Calculated properties

When Be2C3 in Pnnm is calculated with RPA@r2SCAN, the formation energy is 0.3 eV per atom. When Nb5Te2 in I4/mmm (-2% biaxial strain in the (001) plane) is calculated with rev-vdW-DF2, the V/N is 21 A^3/atom. We ran r2SCAN on Fr5BrClI3 in P1 (Cm order with 42% unlike pairs) and found that its V/N is 56 A^3/atom. When tetragonal Co2 Ga2 Ir1 Ni3 in P-4m2 ((001) biaxial strain, ε = +1.5%) is calculated with r2SCAN, the strain perpendicular to the (001) plane is -2.038 %. We ran LDA on 3R-MoS2 in R3m (+1.5% shear strain between [1-100] and [0001]) and found that its computed band gap is 0.9 eV. We ran HSE06 on orthorhombic Al4 Cu2 Ni1 Pt1 in Pmmm and found that its computed band gap is 0.0 eV. We ran PET-MAD-S 1.6+D3(BJ) (machine-learned potential) on CsK2InBr4 in I4/mmm and found that its V/N is 39 A^3/atom. We ran PBEsol on hexagonal Ca1 Ge2 Rh3 in P6/mmm and found that its V/N is 17 A^3/atom. We ran PET-OMat-S (machine-learned potential) on CaRuFeP2 in I-4m2 and found that its formation energy is -0.9 eV per atom. We ran r2SCAN+D3(BJ) on rhombohedral C5 N4 in R3c and found that its computed smallest valence-to-conduction band gap at the same k-point is 6.128 eV. We ran MACE-MPA-0 (machine-learned potential) on monoclinic Cr5 Se2 Te6 in C2/m (remark: without LO-TO splitting) and found that its top zone-centre optical mode is 246 cm-1. We ran HSE06 on orthorhombic Ga2 Na2 Se1 Te3 in Fmm2 (lattice parameters set to In2Ga2SeTe3 values) and found that its computed band gap is 1.2 eV.